β-ZrF4(100) with one added ZrF4 unit, reaction Zr(CO)* + CO(g) → Zr(CO)2* at the added Zr atom (originally bonded to 6 F), periodic surface cell, 1.54 nm² in area
functional: r2SCAN+rVV10
remark: not checked against measurements
reaction energy ΔE for taking up the ligand: -0.44 eV

clean (-111)-oriented slab of monoclinic ZrO2, reaction Zr(tfac)* + Htfac(g) → Zr(tfac)2* + H* (on O) (tfac = trifluoroacetylacetonate) at a top Zr atom (originally bonded to 6 O), periodic surface cell, 1.33 nm² in area
functional: rev-vdW-DF2//r2SCAN+rVV10
remark: not checked against measurements; a state may be metastable
reaction energy ΔE for taking up the ligand: -1.88 eV